Calculated properties

Hf2CN in Pnnm by r2SCAN meta-GGA -> e-ph coupling constant 0.558, conduction-electron mean free path at 300 K 5.007 nm
BaFeTeO$_{6}$ in P312, #149 by DFT (PBEsol) (remark: doubtful) -> formation energy -1.71 eV per atom
Mg$_{4}$Cl$_{3}$FAt$_{4}$ in I-42m, #121 by DFT-LDA -> volume 26.2 A^3/atom
KNaS in P4/nmm by revPBE0 -> elastic-constant Debye temperature T$_{D}$ 283.4 K
CsCuClI in Cmcm, #63 by DFT (PBEsol) -> hole effective mass (harmonic mean over directions) 1.120 m0, polycrystalline shear modulus in the Voigt-Reuss-Hill approximation 8.33 GPa, modulus of elasticity (Hill average) 21.86 GPa, highest zone-center phonon frequency of the computed cell 245.0 cm-1, ν (Hill average) 0.312, longitudinal wave speed c$_{L}$ in a polycrystal 2.551 km/s
Ti6AuTe2 in P-62m by HSE06 hybrid DFT (remark: doubtful: the average over energy may be far from the value at the Fermi level itself, and can even change the other way) -> density of states N(E) averaged over approximately E$_{F}$ ± 0.2 eV 0.318 states/eV per atom
ordered CuS$_{0.5}$Te$_{0.5}$ in I-42d, #122 by PET-MAD-S 1.6 (machine-learned potential) -> elastic stiffness constant C$_{44}$ 12.82 GPa, ν (Hill average) 0.443
ordered Cs$_{1.5}$K$_{0.5}$AuAs in Pm, #6 by optB88-vdW -> theoretical band-gap energy 0.86 eV
ZrTi3S7Se in P3m1 by rVV10 -> formation energy -1.45 eV per atom
Cu$_{2}$SiS$_{2}$Se in Imm2, #44 by rev-vdW-DF2 (remark: doubtful: it includes the strain energy of another functional's geometry) -> formation energy -0.46 eV per atom
ZrRuCoAl in F-43m by PBEsol+DMFT -> maximum PM-phase persistent d-shell moment 0.068 μB, largest instantaneous d-electron local moment 1.420 μB, m*/m$_{band}$ 1.261
Ti3CuAl2 in P3m1 by PET-OMat-S (machine-learned potential) -> elastic stiffness constant C$_{44}$ 38.03 GPa, ν (Hill average) 0.358